Calculations on γ''-Ni$_3$Nb with GGA-PBEsol yield a density of states within about 0.2 eV of the Fermi level of 0.414 states/eV per atom, a mean Fermi velocity of 4.064 10⁵ m/s, a Drude plasma energy (mean over directions) of 4.212 eV, a Drude plasma energy (in the basal plane) of 4.574 eV, a Drude plasma energy (along c) of 3.374 eV and a resistivity times mean free path, ρλ (mean over directions) of 13.21 10⁻¹⁶ Ω m².